crystal	case	theory	remark	result
m-HfO2(-111), clean surface	reaction Hf* + TiCl4(g) → [1 Ti in Hf's place]* + HfCl4(g) at a top Hf atom (originally bonded to 6 O), in-plane supercell area: 1.31 nm2	ωB97M-V//r²SCAN+rVV10	not checked against measurements	energy change of the conversion reaction 0.70 eV
a-InGaZnO4 cooled at a rate of 3 × 10¹² K/s	O atom (bonded to 2 In and 1 Zn; 2.93 Å from the defect) at an O vacancy (charge 0; the missing O was bonded to 1 In, 1 Ga and 2 Zn; nearest metals In at 1.5 Å, Ga at 1.8 Å, Zn at 2.2 Å, Zn at 2.7 Å and Ga at 3.5 Å)	r2SCAN meta-GGA	such values missed their lab check; a learned potential made the glass; includes a lasting rearrangement of the glass	¹⁷O quadrupolar coupling constant C_Q 5.32 MHz; asymmetry parameter of the nuclear quadrupole interaction 0.44
polar Pca2₁ phase of Hf0.5Zr0.5O2 with 6.25 cat.% La and compensating vacancies on 1.56% of O sites	(001)-oriented film, ε = +3% (biaxial), one Hf15Zr15La2O63 special quasirandom structure, monodomain, x1 along the long cell axis, x3 along P referenced to fluorite	r²SCAN+rVV10	not checked against measurements	piezoelectric coefficient e33 -2.67 C/m²; piezoelectric coefficient e31 -4.51 C/m²; piezoelectric coefficient e32 -2.66 C/m²; piezoelectric coefficient e15 -0.87 C/m²; piezoelectric coefficient e24 0.14 C/m²
β-Ga2O3 (C2/m) with Al on 4.17% of the Ga sites (1.6×10²¹ cm⁻³)	periodic array of neutral dopants, site beside 6 O, at the undoped r2SCAN lattice, site symmetry m	r2SCAN meta-GGA	not checked against measurements; another form is close in energy, and other methods may prefer it	lattice strain along a if the cell were freed -0.204 %; lattice strain along b if the cell were freed -0.226 %; lattice strain normal to a and b if the cell were freed -0.145 %; linear lattice dilation per unit dopant density -1.21 Å³; calculated ΔEg from dopant-induced strain only 0.045 eV
Si(111) surface with all other surface sites capped by H	reaction SiCl4(g) → SiCl3* + Cl* (dissociative adsorption) at two neighbouring top atoms (bare Si and bare Si), 1.15 nm² simulation cell	transition-state theory on HSE06-D3(BJ)//r²SCAN+rVV10	r2SCAN+rVV10 missed its lab check on barriers	log10 of the gas-surface reaction rate in s⁻¹ per free site at a reactant gas pressure of 1 Torr and 400 °C 2.0; log10 of the gas-surface reaction rate in s⁻¹ per free site at a reactant gas pressure of 1 Torr and 600 °C 2.0; log10 of the gas-surface reaction rate in s⁻¹ per free site at a reactant gas pressure of 1 Torr and 800 °C 2.1; log10 of the gas-surface reaction rate in s⁻¹ per free site at a reactant gas pressure of 1 Torr and 1000 °C 2.2; log10[k(400 °C)/s⁻¹], starting from the adsorbed state 9.0; log10[k(600 °C)/s⁻¹], starting from the adsorbed state 9.8
Cp adsorbed on Mo(110) precovered with 11.4 O per nm²	periodic surface cell of 1.75 square nanometres	rev-vdW-DF2	the layer has a lower arrangement that the search missed	net atoms-in-molecules (AIM) charge of the adsorbate -0.24 e; work function shift upon adsorption -0.64 eV; highest harmonic vibrational frequency of the adsorbate 3132 cm^-1
polar orthorhombic (Pca21) HfO2 with Gd on 6.25% of the cation sites, Si on 3.12% of the cation sites and compensating vacancies on 1.56% of the O sites	stress-free, one quasi-random Hf29Gd2SiO63 cell, uniform polarization reversal with the polar and spacer layers swapping roles	HSE06 on r²SCAN+rVV10 geometries	includes an atom's hop to another site; the band's highest image may be no saddle; another path to the same state is lower; 4f levels left out	calculated band gap (at the transition state) 5.86 eV
gas-phase dissociation TiCpF3⁻ → TiCpF2⁻ + F	-	ωB97M-V//ωB97X-D3(BJ)	not checked against measurements; a ground state's spin is unsure	D(0 K) 5.94 eV
freestanding GaN thin film with (10-10) orientation and 6 cation layers derived from the wurtzite structure (P63mc)	2 by 1 cell, each surface having taken up 2 NH3 for every 33 Å²	r²SCAN+rVV10	not checked against measurements	longitudinal surface stress along the 6.37 Å edge of the surface cell (negative if compressive) -0.27 N/m; in-plane surface stress normal to the 6.37 Å lattice vector (positive = tensile) -0.13 N/m; magnitude of the surface stress fxy (x along the 6.37 Å cell edge) 0.00 N/m
amorphous phase of In-Ga-Zn-O with 3:1:1 cation stoichiometry	O atom (bonded to 3 In and 1 Zn; 3.91 Å from the defect) at interstitial H (charge -1; as H on metal; nearest metals In at 1.9 Å, In at 1.9 Å, Ga at 2.7 Å, Zn at 3.0 Å and Zn at 3.0 Å)	LAK on r²SCAN geometries	such values missed their lab check; a learned potential made the glass; usually not the lowest form at this charge; includes a lasting rearrangement of the glass	¹⁷O quadrupolar coupling constant C_Q 2.36 MHz
AlN (wurtzite), Be content 16.7% and Hf content 16.7% of cation sites	0 GPa, one Al32Be8Hf8N48 quasirandom supercell, lowest of the unconstrained ferroelectric switching paths found, 48 formula units	DFT-LDA	not checked against measurements	polarisation switching barrier 43.7 meV per formula unit
an isolated pair of neutral Ag and In atoms	lowest electronic state found, classical scattering by the repulsive part of the potential, Ag striking In at rest, by laboratory energy	scalar-relativistic r²SCAN	not checked against measurements	nuclear stopping power per unit atomic number density at 194 eV 522 eV Å²; nuclear stopping power per unit atomic number density at 582 eV 1010 eV Å²; nuclear stopping power per unit atomic number density at 1939 eV 1880 eV Å²; nuclear stopping power per unit atomic number density at 5818 eV 3090 eV Å²